Calculated properties

| Formula | Symmetry | Case | Theory | Remark | Resistivity ρ at 300 K [μΩ cm] |
|---|---|---|---|---|---|
| Y3ScC2Te2 | P3m1 | - | PBEsol | - | 64.9 |
| Pd2Au2Sn | I4/mmm | on the lattice of Pd2Au2Al | r2SCAN | - | 6.0 |
| Zr₄CN₃ | Amm2, No. 38 | - | r2SCAN | - | 93.0 |
| TiNbSi₂ | Pmc2₁, No. 26 | - | r2SCAN | - | 34.5 |
| Zr4GeC2P | P-6m2 | - | r2SCAN | - | 34.8 |
| ScZrSnC | P-3m1 | - | r2SCAN | doubtful: the k-mesh, or the interpolation on it, may be too coarse | 35.0 |
| W2IrPt | Pmm2 | - | r2SCAN | - | 13.3 |
| ZrZn2Ga | P4/mmm | - | PBEsol | - | 13.0 |
| Hf₂SbS | R3m, No. 160 | - | PBEsol | - | 38.6 |
| Ta₃Mo₅ | Amm2, No. 38 | - | r2SCAN | - | 6.0 |
| Ti₂TaSb | P4/mmm, No. 123 | - | PBEsol | - | 22.7 |
| Ti₂W₅ | R-3m, No. 166 | - | PBEsol | - | 11.3 |